Calculated properties

Y4BS3 (space group Cmmm)
functional: PBEsol
atomic volume: 20.1 A^3/atom